DFT results

Formula  Symmetry  System  Functional  Result
tetragonal Al2Se2Te  #109  -  DFT (LDA)  hole eff. mass (directional harmonic avg.) 1.482 m0
monoclinic Mg3O4V  #13  -3.6% biaxial strain in (100), no Poisson relaxation  GW (G0W0 from r²SCAN)  calculated lowest direct bandgap 3.807 eV
hexagonal AsLiSr  #187  -  RPA@r²SCAN  ΔHf -1.1 eV per atom
Tl2SiSe3  P-1  -0.8% biaxial strain in the (001) plane  DFT-r2SCAN  average volume per atom 30 Å³ per atom
CdZn4Se5  R3m  -0.75% biaxial strain in the (0001) plane  DFT-PBEsol  lowest zone-centre optic mode frequency (negative when imaginary) 30.01 cm⁻¹
2H-CuGaO2  #194  -  SevenNet-l3i5 (machine-learned potential)  ΔHf -1.3 eV per atom
rhombohedral HfS6Sn2  #148  -  QSGW  calculated VBM–CBM gap 2.0 eV
trigonal CMg2NV4  #164  -  DFT-r2SCAN  average volume per atom 13 Å³ per atom